transition-state theory on rev-vdW-DF2//r2SCAN+rVV10 gives the reaction O-H* + AlMe2(OiPr) → O-AlMe(OiPr)* + CH4 (AlMe2(OiPr) = isopropoxodimethylaluminium) at a full inhibitor layer of (dimethylamino)trimethylsilane (bound by SiMe3(NMe2) + H* → SiC3H9* + C2H7N; 2.7 per nm²) on non-crystalline Al2O3 with 7.2 surface OH groups per square nanometer (at a gas pressure of 10 Pa, in a 1.11 nm² simulation cell) (remark: not checked against measurements; one patch of a glass that a learned potential made; the slab has a lower form; with estimated vibrations) a common logarithm of the net per-site reaction rate in s⁻¹ at 150 °C, competition from other reactions ignored of -8.7, a common logarithm of the net per-site reaction rate in s⁻¹ at 250 °C, competition from other reactions ignored of -8.2 and a common logarithm of the net per-site reaction rate in s⁻¹ at 350 °C, competition from other reactions ignored of -7.8.
transition-state theory on ωB97M-V//r2SCAN+rVV10 predicts that the reaction O-H* + Hf(MeCp)2Me(OMe) → O-Hf(MeCp)2(OMe)* + CH4 (Hf(MeCp)2Me(OMe) = methoxo(methyl)bis(methylcyclopentadienyl)hafnium) on amorphous SiO2 with 4.1 OH per nm² (1.45 nm² cell, gas at 10 Pa) (remark: r2SCAN+rVV10 missed its lab check on sticking probabilities; a lower path may exist; one patch of a glass that a learned potential made; the reference surface relaxed to a lower form; the slab has a lower form; with estimated vibrations) has a common logarithm of the net per-site reaction rate in s⁻¹ at 150 °C, competition from other reactions ignored of 1.3, a common logarithm of the net per-site reaction rate in s⁻¹ at 250 °C, competition from other reactions ignored of 2.1, a common logarithm of the net per-site reaction rate in s⁻¹ at 350 °C, competition from other reactions ignored of 1.2 and a common logarithm of the net per-site reaction rate in s⁻¹ at 450 °C, competition from other reactions ignored of 0.6.
transition-state theory on rev-vdW-DF2//r2SCAN+rVV10 predicts that the reaction [C4H9S]* + CoCp2 → C5H5* + [C4H9S]Co(C5H5) (CoCp2 = bis(cyclopentadienyl)cobalt) at a full inhibitor layer of butanethiol (bound by BuSH → C4H9S* + ½ H2; 6.1 per nm²), less one molecule per cell, on clean (111) surface of copper (at a gas pressure of 10 Pa, in a 1.48 nm² simulation cell) (remark: not checked against measurements; a lower path may exist; an inhibitor lifts off the surface, over an unknown barrier; an unconfirmed saddle; the separated products may be too high; with estimated vibrations) has a common logarithm of the net per-site reaction rate in s⁻¹ at 150 °C, competition from other reactions ignored of -29.5, a common logarithm of the net per-site reaction rate in s⁻¹ at 250 °C, competition from other reactions ignored of -24.1 and a common logarithm of the net per-site reaction rate in s⁻¹ at 350 °C, competition from other reactions ignored of -20.4.
transition-state theory on HSE06-D3(BJ)//r2SCAN+rVV10 gives the reaction [C5H7O2]* + Ru(EtCp)2 → EtCp* + [C5H7O2]Ru(EtCp)* (Ru(EtCp)2 = bis(ethylcyclopentadienyl)ruthenium) at a full inhibitor layer of acetylacetone (enol) (bound by Hacac + OH* → C5H7O2* + H2O; 3.0 per nm²) on hydroxylated m-ZrO2(-111) surface (4.5 bridging OH/nm²) (at a gas pressure of 10 Pa, in a 1.33 nm² simulation cell) (remark: not checked against measurements; from a constrained structure, not a true saddle; the final products' energy is unknown; with estimated vibrations) a common logarithm of the net per-site reaction rate in s⁻¹ at 150 °C, competition from other reactions ignored of -68.9, a common logarithm of the net per-site reaction rate in s⁻¹ at 250 °C, competition from other reactions ignored of -56.1 and a common logarithm of the net per-site reaction rate in s⁻¹ at 350 °C, competition from other reactions ignored of -47.4.
transition-state theory on rev-vdW-DF2//r2SCAN+rVV10 predicts that the reaction O-H* + HfCp2Me2 → O-Hf(C5H5)Me2* + CpH (HfCp2Me2 = bis(cyclopentadienyl)dimethylhafnium) at a full inhibitor layer of (dimethylamino)trimethylsilane (bound by SiMe3(NMe2) + H* → SiC3H9* + C2H7N; 2.5 per nm²) on non-crystalline HfO2 with 6.7 surface OH groups per square nanometer (at a gas pressure of 10 Pa, in a 1.19 nm² simulation cell) (remark: not checked against measurements; from a constrained structure, not a true saddle; one patch of a glass that a learned potential made; with estimated vibrations) has a common logarithm of the net per-site reaction rate in s⁻¹ at 150 °C, competition from other reactions ignored of -24.6, a common logarithm of the net per-site reaction rate in s⁻¹ at 250 °C, competition from other reactions ignored of -20.4 and a common logarithm of the net per-site reaction rate in s⁻¹ at 350 °C, competition from other reactions ignored of -17.5.
transition-state theory on ωB97M-V//r2SCAN+rVV10 predicts that the reaction Ru(EtCp)* + H2 → RuH* + EtCpH on amorphous Si3N4 with 4.3 NH2 and 4.3 NH per nm², carrying the product of N-H* + Ru(EtCp)2 → N-Ru(EtCp)* + EtCpH (at a gas pressure of 10 Pa, in a 1.16 nm² simulation cell) (remark: not checked against measurements; a structure isn't fully relaxed; its edge-sharing tetrahedra may be unusually reactive; one patch of a glass that a learned potential made; the precursor's own reaction is doubtful; the product can fall back, so it assumes a further step that takes 1 s; the slab has a lower form; with estimated vibrations) has a common logarithm of the net per-site reaction rate in s⁻¹ at 150 °C, competition from other reactions ignored of -22.3, a common logarithm of the net per-site reaction rate in s⁻¹ at 250 °C, competition from other reactions ignored of -20.2, a common logarithm of the net per-site reaction rate in s⁻¹ at 350 °C, competition from other reactions ignored of -17.3 and a common logarithm of the net per-site reaction rate in s⁻¹ at 450 °C, competition from other reactions ignored of -13.9.
transition-state theory on r2SCAN+rVV10 predicts that the reaction HfCp(OMe)3 → C8H13HfO3* + H* (by C-H scission; HfCp(OMe)3 = (cyclopentadienyl)trimethoxohafnium) at a full inhibitor layer of aniline (bound by aniline → C6H6N* + ½ H2; 2.0 per nm²) on clean (110) surface of tungsten (at a gas pressure of 10 Pa, in a 1.48 nm² simulation cell) (remark: not checked against measurements; assumes that the H is carried off; with estimated vibrations) has a common logarithm of the net per-site reaction rate in s⁻¹ at 150 °C, competition from other reactions ignored of 1.0, a common logarithm of the net per-site reaction rate in s⁻¹ at 250 °C, competition from other reactions ignored of -0.6 and a common logarithm of the net per-site reaction rate in s⁻¹ at 350 °C, competition from other reactions ignored of -1.7.
transition-state theory on optB88-vdW//r2SCAN+rVV10 gives the reaction O-H* + Ge2H6 → O-GeH2(GeH3)* + H2 on a-Si2N2O surface with 1.7 NH2 nm⁻², 3.4 OH nm⁻² and 3.4 NH nm⁻² (at a gas pressure of 10 Pa, in a 1.18 nm² simulation cell) (remark: r2SCAN+rVV10 missed its lab check on sticking probabilities; its edge-sharing tetrahedra may be unusually reactive; one patch of a glass that a learned potential made; the slab has a lower form; with estimated vibrations) a common logarithm of the net per-site reaction rate in s⁻¹ at 150 °C, competition from other reactions ignored of -13.7, a common logarithm of the net per-site reaction rate in s⁻¹ at 250 °C, competition from other reactions ignored of -11.3, a common logarithm of the net per-site reaction rate in s⁻¹ at 350 °C, competition from other reactions ignored of -9.6 and a common logarithm of the net per-site reaction rate in s⁻¹ at 450 °C, competition from other reactions ignored of -8.3.
transition-state theory on optB88-vdW//r2SCAN+rVV10 gives the reaction Et2S2 → C2H5S* + C2H5S* (Et2S2 = diethyl disulfide) on clean (0001) surface of ruthenium (at a gas pressure of 10 Pa, in a 1.01 nm² simulation cell) (remark: r2SCAN+rVV10 missed its lab check on sticking probabilities; an upper limit; no saddle was found) a common logarithm of the net per-site reaction rate in s⁻¹ at 150 °C, competition from other reactions ignored of 4.4, a common logarithm of the net per-site reaction rate in s⁻¹ at 250 °C, competition from other reactions ignored of 4.3, a common logarithm of the net per-site reaction rate in s⁻¹ at 350 °C, competition from other reactions ignored of 4.3 and a common logarithm of the net per-site reaction rate in s⁻¹ at 450 °C, competition from other reactions ignored of 4.2.
transition-state theory on optB88-vdW//r2SCAN+rVV10 gives the reaction Ru(tmm)(CO)2* + H2 → Ru(tmm)(CO)(H2)* + CO on AlN(0001), with NH2 on three in four of the top Al atoms and NH3 on the rest, carrying the product of Ru(tmm)(CO)3 → Ru(tmm)(CO)2* + CO (at a gas pressure of 10 Pa, in a 1.00 nm² simulation cell) (remark: not checked against measurements; the adsorbed and transition states count from slightly different forms of the surface; the polar slab has an unscreened field; the precursor's own reaction is doubtful; the reference surface relaxed to a lower form; with estimated vibrations) a common logarithm of the net per-site reaction rate in s⁻¹ at 150 °C, competition from other reactions ignored of -20.6, a common logarithm of the net per-site reaction rate in s⁻¹ at 250 °C, competition from other reactions ignored of -15.9, a common logarithm of the net per-site reaction rate in s⁻¹ at 350 °C, competition from other reactions ignored of -12.7 and a common logarithm of the net per-site reaction rate in s⁻¹ at 450 °C, competition from other reactions ignored of -10.4.
transition-state theory on r2SCAN+rVV10 gives the reaction MoO2Cl2 → MoO2Cl* + Cl* at a full inhibitor layer of benzenethiol (bound by PhSH → C6H5* + S* + ½ H2; 2.0 per nm²) on clean (110) surface of molybdenum (at a gas pressure of 10 Pa, in a 1.54 nm² simulation cell) (remark: not checked against measurements; an upper limit; other bonds change too; with estimated vibrations) a common logarithm of the net per-site reaction rate in s⁻¹ at 250 °C, competition from other reactions ignored of 4.2, a common logarithm of the net per-site reaction rate in s⁻¹ at 400 °C, competition from other reactions ignored of 4.2 and a common logarithm of the net per-site reaction rate in s⁻¹ at 550 °C, competition from other reactions ignored of 4.1.
transition-state theory on rev-vdW-DF2//r2SCAN+rVV10 predicts that the reaction [C5H4N]* + Ru(tmm)(CO)3 → [C5H4N]Ru(tmm)(CO)2* + CO (Ru(tmm)(CO)3 = tricarbonyl(trimethylenemethane)ruthenium) at a full inhibitor layer of pyridine (bound by pyridine → C5H4N* + ½ H2; 4.5 per nm²), less one molecule per cell, on TiN (100), bare (at a gas pressure of 10 Pa, in a 1.78 nm² simulation cell) (remark: not checked against measurements; from a constrained structure, not a true saddle; the final products' energy is unknown; with estimated vibrations) has a common logarithm of the net per-site reaction rate in s⁻¹ at 150 °C, competition from other reactions ignored of -55.6, a common logarithm of the net per-site reaction rate in s⁻¹ at 250 °C, competition from other reactions ignored of -45.4 and a common logarithm of the net per-site reaction rate in s⁻¹ at 350 °C, competition from other reactions ignored of -38.5.
transition-state theory on r2SCAN+rVV10 predicts that the reaction MoCl5 → MoCl5* (between the inhibitors) at a full inhibitor layer of acetic acid (bound by AcOH + OH* → C2H3O2* + H2O; 5.7 per nm²), less one molecule per cell, on native oxide of Co metal (wurtzite CoO(0001) model, 5.7 bridging OH groups per nm²) (at a gas pressure of 10 Pa, in a 1.40 nm² simulation cell) (remark: not checked against measurements; from a constrained structure, not a true saddle; its electronic state is in doubt; the product can fall back, so it assumes a further step that takes 1 s; the top may be a constrained point on the way into the layer; with estimated vibrations) has a common logarithm of the net per-site reaction rate in s⁻¹ at 250 °C, competition from other reactions ignored of 4.1, a common logarithm of the net per-site reaction rate in s⁻¹ at 400 °C, competition from other reactions ignored of 2.6 and a common logarithm of the net per-site reaction rate in s⁻¹ at 550 °C, competition from other reactions ignored of -0.3.
transition-state theory on optB88-vdW//r2SCAN+rVV10 predicts that the reaction HfCp2Cl2 → Hf(C5H5)2Cl* + Cl* (HfCp2Cl2 = dichlorobis(cyclopentadienyl)hafnium) on non-crystalline Ta2O5 with 4.7 surface OH groups per square nanometer (at a gas pressure of 10 Pa, in a 1.27 nm² simulation cell) (remark: r2SCAN+rVV10 missed its lab check on sticking probabilities; one patch of a glass that a learned potential made; the product can fall back, so it assumes a further step that takes 1 s; the slab has a lower form) has a common logarithm of the net per-site reaction rate in s⁻¹ at 150 °C, competition from other reactions ignored of -1.2, a common logarithm of the net per-site reaction rate in s⁻¹ at 250 °C, competition from other reactions ignored of -1.4, a common logarithm of the net per-site reaction rate in s⁻¹ at 350 °C, competition from other reactions ignored of -3.2 and a common logarithm of the net per-site reaction rate in s⁻¹ at 450 °C, competition from other reactions ignored of -4.8.
transition-state theory on HSE06-D3(BJ)//r2SCAN+rVV10 predicts that the reaction Ru(chd)(CO)3 → Ru(chd)(CO)2* + CO (Ru(chd)(CO)3 = tricarbonyl(1,3-cyclohexadiene)ruthenium) on Cu2O(100) with 5.6 bridging OH/nm² (model of native copper oxide) (at a gas pressure of 10 Pa, in a 1.43 nm² simulation cell) (remark: r2SCAN+rVV10 missed its lab check on sticking probabilities) has a common logarithm of the net per-site reaction rate in s⁻¹ at 150 °C, competition from other reactions ignored of -10.2, a common logarithm of the net per-site reaction rate in s⁻¹ at 250 °C, competition from other reactions ignored of -8.6, a common logarithm of the net per-site reaction rate in s⁻¹ at 350 °C, competition from other reactions ignored of -7.5 and a common logarithm of the net per-site reaction rate in s⁻¹ at 450 °C, competition from other reactions ignored of -6.6.